We ran r²SCAN on r²SCAN+rVV10 geometries on a free-standing ZrO₂ slab (parent phase: antipolar orthorhombic Pbca, orientation: (100), cation layers: 6) (reference cell for hkl: 10.1 × 5.3 × 5.1 Å, adsorbate loading per face: 2 HCl per 27 Å²) (remark: not checked against measurements) and found that its surface energy (mean of both faces, relative to the crystal and free HCl at 0 K) is -0.3 J/m², its energy relative to the bulk monoclinic (P21/c) phase and free HCl at 0 K is -32.8 meV per cation, its energy of the crystal that it was cut from relative to the bulk monoclinic (P21/c) phase is 39.8 meV per cation and its energy change from the bare film (per HCl taken up, negative if favorable) is -1.786 eV.
We ran PBEsol on r²SCAN+rVV10 geometries on a Pbcn Hf₀.₅Zr₀.₅O₂ (100) slab in vacuum (6 cation layers) (indexed on a 4.9 × 5.7 × 5.2 Å cell, Hf and Zr in alternate planes, in-plane lattice relaxed, with areas as cut, bare) (remark: not checked against measurements) and found that its surface energy (mean of both faces) is 1.8 J/m², its energy relative to the bulk monoclinic (P21/c) phase is 697.2 meV per cation, its energy of the crystal that it was cut from relative to the bulk monoclinic (P21/c) phase is 146.2 meV per cation and its magnitude of the difference between its faces' vacuum levels is 0.00 eV.
We ran r²SCAN+rVV10 on a free-standing HfO₂ slab (parent phase: tetragonal P42/nmc, orientation: (001), cation layers: 2) (planes indexed in a 3.6 Å × 3.6 Å × 5.2 Å cell, no surface passivation, after symmetry-constrained in-plane cell relaxation, using pre-relaxation areas) (remark: not checked against measurements; keeps its phase only while its symmetry is held) and found that its surface energy (mean of both faces) is 1.0 J/m², its energy relative to the bulk monoclinic (P21/c) phase is 933.5 meV per cation and its magnitude of the difference between its faces' vacuum levels is 0.00 eV.
We ran LDA on r²SCAN+rVV10 geometries on a free-standing rutile (P42/mnm) TiO₂(110) slab with 4 cation layers (2×1 supercell, 4 HF adsorbed on each surface per 38 Å² cell) (remark: not checked against measurements) and found that its surface energy (mean of both faces, relative to the crystal and free HF at 0 K) is -1.3 J/m² and its energy change from the bare film (per HF taken up, negative if favorable) is -1.218 eV.
We ran r²SCAN+rVV10//rev-vdW-DF2 on the (100) surface of NiAl (Pm-3m) (outer planes as cut: Ni/Al/Ni/Al at depths of 0.0/1.4/2.9/4.3 Å) (remark: not checked against measurements) and found that its surface energy (at mid-range chemical potentials) is 3.2 J/m².